{"formula": "cerium nitride", "sg": "Fm-3m", "xc": "LDA", "net magnetic moment [μB/atom]": 0.00}
{"formula": "wolframite-type iron tungstate", "xc": "r²SCAN+U", "net magnetic moment [μB/atom]": 0.00}
{"formula": "Li2WO4-IV", "sg": "C2/c", "xc": "HSE06", "calculated band gap [eV]": 5.26, "observed": "Li2WO4 (R-3): optical gap = 4.1 eV (direct allowed Tauc fit, UV-Vis Kubelka-Munk Tauc plot)"}
{"formula": "indium titanate", "sg": "Pnma", "xc": "r2SCAN", "bulk modulus [GPa]": 183}